amorphous Ga2O3, Ga atom (bonded to 5 O; to 6 O without the defect; 2.23 Å from the defect) at an O vacancy holding two H (charge +2; as one H on metal and a hydroxyl; the missing O was bonded to 4 Ga; nearest metals Ga at 1.8 Å, Ga at 2.1 Å, Ga at 2.2 Å, Ga at 2.4 Å and Ga at 3.3 Å)
functional: LAK on r²SCAN geometries
remark: such values missed their lab check; a learned potential made the glass
gallium-71 quadrupolar coupling C_Q: -12.2 MHz

the gas-phase reaction GeMe3(StBu) → GeMe3 + StBu
functional: ωB97M(2)//PBE0-D3(BJ)
remark: not checked against measurements
ΔH_diss(298 K) of the bond: 334.2 kJ/mol

polar orthorhombic (Pca21) HfO2 with Al on 6.25% of the cation sites, compensating vacancies on 1.56% of the O sites and uncompensated vacancies on 3.12% of the O sites, stress-free, one quasi-random Hf30Al2O61 cell, single domain, axis 1 the long one and 3 along the polarization as counted from fluorite
functional: r²SCAN+rVV10
remark: not checked against measurements
piezoelectric charge constant d33: -1.9 pm/V
piezoelectric charge constant d31: -1.7 pm/V
piezoelectric charge constant d32: -1.5 pm/V
piezoelectric charge constant d15: -1.9 pm/V
piezoelectric charge constant d24: 9.9 pm/V
thin-film piezoelectric coefficient d33,f along c, substrate-clamped: -2.92 pm/V

m-hafnium oxide, Re_Hf, net spin moment: 2 μB for charge +1, 3 μB for charge 0
functional: DFT (r2SCAN)
remark: a lower electronic state was found; from an extrapolated curve; such barriers missed their lab check, and real ones can be far lower
E_b,n (classical, CC diagram, q = +1 before capture): 0.11 eV

single Ni atom adsorbed on clean MgO(100), without surface reaction
functional: DFT-PBEsol
remark: the same calculation in r2SCAN+rVV10 missed its lab check
binding energy relative to the free atom (positive = bound): 2.09 eV

NiSi(010) (clean surface, Pnma indexing, b = shortest axis), C atom (in CH3; bonded to 3 H, and to Si of the surface) of reacted Pt(MeCp)Me3 (split into C8H13Pt (on Si) and CH3 (on Si)), adsorbed at a surface density of 0.89 × 10¹⁴ per cm²
functional: PBEsol ΔSCF on r²SCAN+rVV10 geometries
remark: its lab check passed, but had no case like this; the thin slab distorts; the surface is metastable, as it has a lower form; other products may be lower
carbon 1s electron binding energy below the Fermi level after calibration against a single experimental peak: 283.67 eV

a-Si:H supercell of composition H12Si108 (hydrogen atomic fraction 10%), reaction Si-Si + NH3 → Si-NH2 + H-Si of one molecule with one Si-Si bond, for a typical Si–Si bond of 2.33 Å, with 4 Si neighbors on the attacked atom and 4 on the leaving atom, whose other bonds make angles of 98°, 99° and 102° with this bond
functional: PBE0-D3(BJ) on r²SCAN+rVV10 geometries
remark: the same calculation in r2SCAN+rVV10 missed its lab check on reaction energies; a learned potential made the glass; other bonds change too; some cells of the glass have a lower form
ΔE_rxn (vs. free molecule + empty glass, negative = favourable): 1.30 eV

dissociative electron capture by gaseous SeBr2 to give SeBr + Br⁻
functional: CCSD(T)//ωB97X-D3(BJ)
remark: not checked against measurements
minimum energy thermochemically required for the reaction at 0 K: -1.32 eV

N3≡Si• dangling bond near the Si3N4/GaN polar-face interfaces, 1.0 Å into the amorphous Si3N4 from interface 2, the N face, (000-1), of GaN against Si3N4, total charge 0, reaction: Si• + HF → Si-F + H
functional: HISS + transition-state theory with a kT/h prefactor
remark: one path at one site in one model; the released atom ends up bonded, not free; not checked against measurements
log10 of the ZPE-corrected forward rate constant in s⁻¹ at 125 °C: 9.6
log10 of the ZPE-corrected forward rate constant in s⁻¹ at 400 °C: 11.2

adlayer of IrCp on Ir(111), slab cell with a surface area of 1.03 nm²
functional: r²SCAN+rVV10//rev-vdW-DF2
remark: not checked against measurements
average formation energy per adsorbate at a coverage of 1.0 nm⁻², relative to bulk Ir and gas-phase CH4 and H2: 5.41 eV
average formation energy per adsorbate at a coverage of 1.9 nm⁻², relative to bulk Ir and gas-phase CH4 and H2: 5.59 eV
average formation energy per adsorbate at a coverage of 2.9 nm⁻², relative to bulk Ir and gas-phase CH4 and H2: 5.68 eV
average formation energy per adsorbate at a coverage of 3.9 nm⁻², relative to bulk Ir and gas-phase CH4 and H2: 5.81 eV

low-density amorphous InGaZnO4 (4.75 g/cm³), Ga atom (bonded to 4 O at 1.83 to 1.87 Å) (the lower in coupling of 2 such), quenched, defect-free, sample ID 6
functional: r²SCAN with semicore states
remark: such values missed their lab check; a learned potential made the glass
gallium-71 quadrupolar coupling C_Q: 10.7 MHz

the gas-phase reaction GeMe3(nBu) → GeHMe3 + C4H8, C4H8: 1-butene
functional: r²SCAN-D4//PBE0-D3(BJ)
remark: not checked against measurements
enthalpy of activation at 298 K (one step): 354.8 kJ/mol

a free-standing (110) film of 8 cation layers cut from tetragonal (P42/nmc) Hf0.5Zr0.5O2, indexed on a 3.6 × 3.6 × 5.2 Å cell, Hf and Zr in alternate planes, with 2 H2O taken up on each face per 26 Å² cell
functional: HSE06 on r²SCAN+rVV10 geometries
remark: not checked against measurements; it may have no barrier to the lower form; sensitive to the arrangement of H; only metastable
size of the vacuum-level shift from one face to the other: 0.00 eV
Δ(E_vac − E_VBM) relative to the bare film (bulk VBM, mean of the two faces): -1.97 eV

H atom transfer from adsorbed CH3NCH2 to the Al-terminated θ-CuAl2(001) surface, leaving CH3NCH*
functional: rev-vdW-DF2
remark: this method missed its lab check
activation energy from the adsorbed reactant: 1.25 eV
E_TS − E(gas-phase reactant): -1.14 eV

titanium at the coincidence-lattice interface of ruthenium (0001) with the nitrogen-terminated (111) face of TiN, areal solute density 1/1.01 nm⁻², commensurate 16:13 surface cells, θ = 13.9°, ε(TiN) = 0.3%, 0.3%
functional: DFT (r2SCAN)
remark: this method missed its lab check; an idealized interface, with no sites tried inside the TiN
Rice-Wang change in work of separation per solute atom, solute on the Ru fracture surface (negative if embrittling): 1.62 eV
ΔW_sep (solute on the Ru fracture surface): 0.26 J m⁻²

L12 NbRu3 [No. 221], DFT-r2SCAN optimised crystal structure
functional: r²SCAN + Boltzmann transport with a constant relaxation time
remark: this method missed its lab check on Hall coefficients for a constant mean free path
ordinary Hall coefficient for ω_cτ ≪ 1 at 295 K (R_H < 0 for electrons): 1.44 ×10⁻¹⁰ m³/C

gas-phase dissociative electron attachment e⁻ + ZrMe3 → ZrMe2 + CH3⁻
functional: ωB97M-V//ωB97X-D3(BJ)
remark: not checked against measurements; a ground state's spin is unsure
minimum energy thermochemically required for the reaction at 0 K: 3.17 eV

reaction MoHCp(CO)2* → MoHCp(CO)* + CO* on Mo(110)
functional: rev-vdW-DF2
transition-state Mo–C bond length for the bond being broken: 2.60 Å
magnitude of the TS imaginary frequency with the slab atoms held fixed: 115 cm-1
net adsorbate charge at the transition state from Bader analysis: -2.07 e
ΔE_ZPE‡ for the forward reaction: -0.03 eV

elementary step AlH(CH3)F* → AlH(CH3)* + F* at the Al/Ir-terminated (110) surface of IrAl
functional: rev-vdW-DF2
remark: this method missed its lab check; a bond is so stretched that an adsorbate may be little more than its pieces; the saddle has no imaginary mode on a rigid slab
activation energy from the adsorbed reactant: 1.08 eV

adsorbed SiF2CH3 on Si-terminated NbSi2(10-12)
functional: rev-vdW-DF2
minimum Si-Si bond length between adsorbate and surface: 2.37 Å
C–H bond length in the adsorbate: 1.10 Å
C–Si bond length in the adsorbate: 1.85 Å
d_max(Si-F) within the adsorbate: 1.62 Å

bare Co(0001), surface Co atom (bonded to 9 Co, and to O of the adsorbate; 0.1 Å above the adsorbate-free surface's top heavy atom; one of 4 alike) beside reacted H2O2 (split into 2 × OH (on Co)), coverage 1.19 per nm²
functional: r²SCAN ΔSCF on r²SCAN+rVV10 geometries
remark: its calibration, in a metal, may not carry over; other products may be lower; about the mean of a spin-split line
cobalt 2p3/2 electron binding energy below the Fermi level after calibration against a single experimental peak: 778.33 eV

α-cristobalite SiO2(101) with 4.9 single silanols per nm², band of the antisymmetric C-H stretch of CH3 bonded to C (6 modes per cell) at the reacting site after the step O-H* + Hf(NEtMe)4 → O-Hf(NEtMe)3* + HNEtMe, 1.6 nm² cell
functional: r²SCAN+rVV10
remark: such values missed their lab check in r2SCAN+rVV10; the product may have lower forms
lowest harmonic normal-mode frequency within the band: 3081 cm-1
position of the band's highest-lying mode in the harmonic approximation: 3102 cm-1

gaseous In(allyl)Me2, name: (allyl)dimethylindium
functional: ωB97M-V without VV10//ωB97X-D3(BJ)
dipole moment: 0.69 D

SiCl3N(CH3)2* dissociation to SiCl2N(CH3)2* + Cl* on Si-terminated IrSi(011) (cell axes ordered b < a < c)
functional: r²SCAN+rVV10//rev-vdW-DF2
remark: the same calculation in rev-vdW-DF2 missed its lab check
activation energy from the adsorbed reactant: 0.34 eV
E_TS − E(gas-phase reactant): -0.96 eV